crystal, space group, case, measured, theory, remark, result
AgMnAsS3, "Cc, no. 9", -, -, DFT (PBE), not the ground state, largest on-site spin moment 4.211 μB
TiV2NbO8, Cmmm, +1.2% biaxial strain in the (100) plane, -, HSE06 hybrid DFT, -, largest on-site spin moment 1.173 μB
Ca4FeVO8, "Cmmm, no. 65", -, -, r2SCAN meta-GGA, -, largest on-site spin moment 4.060 μB
Li2Co3F8, "R-3m, no. 166", -, -, rev-vdW-DF2, -, largest on-site spin moment 2.657 μB
MnCo4B2Si, "I4/mcm, no. 140", -, -, DFT (PBE), -, largest on-site spin moment 2.510 μB
HfZr2Mn2Ge6, "Pmmn, no. 59", -, -, DFT (PBE), -, largest on-site spin moment 2.040 μB
MnZnSe2, P3m1, -1.6% biaxial strain in the (11-20) plane, -, DFT (PBEsol), -, largest on-site spin moment 4.172 μB; energy relative to the unstrained structure 3.420 meV/atom; average in-plane stress (σ_xx + σ_yy)/2 (tensile > 0) -1.320 GPa
Mn3O4 (manganomanganic oxide), "Fdd2, no. 43", -, "Mn3O4 (hausmannite, I41/amd): ordered moment = 3.64 μB (for Mn, 4.7 K, octahedral B site)", r2SCAN meta-GGA, -, largest on-site spin moment 4.236 μB
CoCrV2O8, "C2/m, no. 12", -, -, r2SCAN meta-GGA, -, largest on-site spin moment 3.000 μB
TiFeO3, "R3c, no. 161", -, "TiFeO3 (R-3): ordered moment = 4 μB (for Fe, approximate, neutron diffraction)", rVV10+U, -, largest on-site spin moment 3.758 μB
Ba2Zr2Co3O8, "I4/mmm, no. 139", -, -, DFT (PBE), doubtful, largest on-site spin moment 1.318 μB
CrNbO4, Cmcm, on the lattice of CrVO4, -, DFT (PBE), -, largest on-site spin moment 2.928 μB
EuTl16Al12, I-43m, -, -, PBE+U, -, largest on-site spin moment 6.750 μB
RbMgCoF6, "Imma, no. 74", -, -, PBE+U, -, largest on-site spin moment 3.270 μB
Lu3V2Si3, "Cmcm, no. 63", -, -, DFT (PBE), -, largest on-site spin moment 0.220 μB
Ca2Mn2N, P4/mmm, -0.5% biaxial strain in the (001) plane, -, DFT (PBE), "doubtful: differences from other cells or methods may come from unequal k-meshes, smearings or other settings", largest on-site spin moment 3.242 μB